Crystal	Theory	Remark	Result
amorphous Bi58Nb35Ti7 oxide	r2SCAN+rVV10	a learned potential made the glass; this method failed its lab check; its conductivities tend to be low	κAF(100 K) 0.308 W m-1 K-1; κAF(150 K) 0.417 W m-1 K-1; κAF(200 K) 0.499 W m-1 K-1; κAF(250 K) 0.557 W m-1 K-1; κAF(400 K) 0.651 W m-1 K-1; κAF(500 K) 0.681 W m-1 K-1
amorphous Zr69Si25Hf6 oxide	r2SCAN+rVV10	a learned potential made the glass; this method failed its lab check; its conductivities tend to be low	κAF(100 K) 0.441 W m-1 K-1; κAF(150 K) 0.626 W m-1 K-1; κAF(200 K) 0.758 W m-1 K-1; κAF(250 K) 0.852 W m-1 K-1; κAF(400 K) 1.00 W m-1 K-1; κAF(500 K) 1.05 W m-1 K-1
amorphous 77.3SnO₂–22.7In₂O₃ (mol%)	r2SCAN+rVV10	a learned potential made the glass; this method failed its lab check; its conductivities tend to be low	κAF(600 K) 0.929 W m-1 K-1
amorphous Al₀.₇₉Hf₀.₂₁O₀.₇₀₅N₀.₆	r2SCAN+rVV10	a learned potential made the glass; this method failed its lab check; its conductivities tend to be low	κAF(100 K) 0.385 W m-1 K-1; κAF(150 K) 0.617 W m-1 K-1; κAF(200 K) 0.803 W m-1 K-1; κAF(250 K) 0.943 W m-1 K-1; κAF(400 K) 1.18 W m-1 K-1; κAF(500 K) 1.26 W m-1 K-1
amorphous 46Al₂O₃–39.4ZrO₂–14.6HfO₂ (mol%)	r2SCAN+rVV10	a learned potential made the glass; this method failed its lab check; its conductivities tend to be low	κAF(600 K) 1.38 W m-1 K-1
amorphous Si₃₆H₂₇B₂₁N₁₆ (ρ = 2.413 g/cm³)	r2SCAN+rVV10	a learned potential made the glass; this method failed its lab check; its conductivities tend to be low	κAF(100 K) 0.376 W m-1 K-1; κAF(150 K) 0.528 W m-1 K-1; κAF(200 K) 0.630 W m-1 K-1; κAF(250 K) 0.701 W m-1 K-1; κAF(400 K) 0.814 W m-1 K-1; κAF(500 K) 0.851 W m-1 K-1
amorphous Ge₂₆Sn₅Se₆₉	r2SCAN+rVV10	a learned potential made the glass; this method failed its lab check; its conductivities tend to be low	κAF(100 K) 0.129 W m-1 K-1; κAF(150 K) 0.138 W m-1 K-1; κAF(200 K) 0.143 W m-1 K-1; κAF(250 K) 0.145 W m-1 K-1; κAF(400 K) 0.148 W m-1 K-1; κAF(500 K) 0.148 W m-1 K-1
amorphous Sb₂₅Si₂₀Ge₁₃Se₄₂	r2SCAN+rVV10	a learned potential made the glass; this method failed its lab check; its conductivities tend to be low	κAF(600 K) 0.148 W m-1 K-1
amorphous 50ZrO₂–33.7SiO₂–16.3Y₂O₃ (mol%)	r2SCAN+rVV10	a learned potential made the glass; this method failed its lab check; its conductivities tend to be low	κAF(600 K) 0.985 W m-1 K-1
amorphous 78HfO₂–22La₂O₃ (mol%)	r2SCAN+rVV10	a learned potential made the glass; this method failed its lab check; its conductivities tend to be low	κAF(600 K) 0.898 W m-1 K-1
amorphous Hf58Y20Nb16Zr6 oxide	r2SCAN+rVV10	a learned potential made the glass; this method failed its lab check; its conductivities tend to be low	κAF(100 K) 0.421 W m-1 K-1; κAF(150 K) 0.587 W m-1 K-1; κAF(200 K) 0.711 W m-1 K-1; κAF(250 K) 0.801 W m-1 K-1; κAF(400 K) 0.945 W m-1 K-1; κAF(500 K) 0.990 W m-1 K-1
amorphous Si₂₁Te₄₉Se₃₀	r2SCAN+rVV10	a learned potential made the glass; this method failed its lab check; its conductivities tend to be low	κAF(600 K) 0.118 W m-1 K-1
amorphous 56SnO₂–23MgO–16ZnO–5WO₃ (mol%)	r2SCAN+rVV10	a learned potential made the glass; this method failed its lab check; its conductivities tend to be low	κAF(600 K) 0.906 W m-1 K-1
amorphous 80.2HfO₂–19.8Al₂O₃ (mol%)	r2SCAN+rVV10	a learned potential made the glass; this method failed its lab check; its conductivities tend to be low	κAF(100 K) 0.381 W m-1 K-1; κAF(150 K) 0.545 W m-1 K-1; κAF(200 K) 0.677 W m-1 K-1; κAF(250 K) 0.776 W m-1 K-1; κAF(400 K) 0.942 W m-1 K-1; κAF(500 K) 0.996 W m-1 K-1
amorphous Sb₂₇Se₇₃	r2SCAN+rVV10	a learned potential made the glass; this method failed its lab check; its conductivities tend to be low	κAF(100 K) 0.140 W m-1 K-1; κAF(150 K) 0.148 W m-1 K-1; κAF(200 K) 0.151 W m-1 K-1; κAF(250 K) 0.153 W m-1 K-1; κAF(400 K) 0.154 W m-1 K-1; κAF(500 K) 0.155 W m-1 K-1
amorphous Ti74Nb20Pb6 oxide	r2SCAN+rVV10	a learned potential made the glass; this method failed its lab check; its conductivities tend to be low	κAF(100 K) 0.465 W m-1 K-1; κAF(150 K) 0.681 W m-1 K-1; κAF(200 K) 0.837 W m-1 K-1; κAF(250 K) 0.950 W m-1 K-1; κAF(400 K) 1.13 W m-1 K-1; κAF(500 K) 1.19 W m-1 K-1
amorphous Ge₇Se₆₂Te₃₁	r2SCAN+rVV10	a learned potential made the glass; this method failed its lab check; its conductivities tend to be low	κAF(100 K) 0.126 W m-1 K-1; κAF(150 K) 0.131 W m-1 K-1; κAF(200 K) 0.133 W m-1 K-1; κAF(250 K) 0.133 W m-1 K-1; κAF(400 K) 0.134 W m-1 K-1; κAF(500 K) 0.135 W m-1 K-1
amorphous Hf85Al15 oxynitride with 13% N	r2SCAN+rVV10	a learned potential made the glass; this method failed its lab check; its conductivities tend to be low	κAF(600 K) 0.964 W m-1 K-1
amorphous Al₀.₄₉Si₀.₃₄La₀.₁₇O₁.₄₇₇N₀.₁₂₈	r2SCAN+rVV10	a learned potential made the glass; this method failed its lab check; its conductivities tend to be low	κAF(600 K) 1.12 W m-1 K-1
amorphous 57.1SnO₂–33GeO₂–9.9In₂O₃ (mol%)	r2SCAN+rVV10	a learned potential made the glass; this method failed its lab check; its conductivities tend to be low	κAF(100 K) 0.417 W m-1 K-1; κAF(150 K) 0.554 W m-1 K-1; κAF(200 K) 0.647 W m-1 K-1; κAF(250 K) 0.713 W m-1 K-1; κAF(400 K) 0.818 W m-1 K-1; κAF(500 K) 0.850 W m-1 K-1
amorphous Si₀.₈₈Mg₀.₁₂O₀.₅₉₅N₀.₈₅₇	r2SCAN+rVV10	a learned potential made the glass; this method failed its lab check; its conductivities tend to be low	κAF(100 K) 0.476 W m-1 K-1; κAF(150 K) 0.748 W m-1 K-1; κAF(200 K) 0.954 W m-1 K-1; κAF(250 K) 1.11 W m-1 K-1; κAF(400 K) 1.38 W m-1 K-1; κAF(500 K) 1.47 W m-1 K-1
amorphous Si75Na25 oxide	r2SCAN+rVV10	a learned potential made the glass; this method failed its lab check; its conductivities tend to be low	κAF(600 K) 1.06 W m-1 K-1
amorphous 75SiO₂–16.2B₂O₃–8.8Al₂O₃ (mol%)	r2SCAN+rVV10	a learned potential made the glass; this method failed its lab check; its conductivities tend to be low	κAF(100 K) 0.397 W m-1 K-1; κAF(150 K) 0.549 W m-1 K-1; κAF(200 K) 0.658 W m-1 K-1; κAF(250 K) 0.737 W m-1 K-1; κAF(400 K) 0.882 W m-1 K-1; κAF(500 K) 0.936 W m-1 K-1
amorphous Si₀.₅₂La₀.₂₅Zr₀.₂₃O₁.₅₅₇N₀.₂₁₂	r2SCAN+rVV10	a learned potential made the glass; this method failed its lab check; its conductivities tend to be low	κAF(600 K) 0.836 W m-1 K-1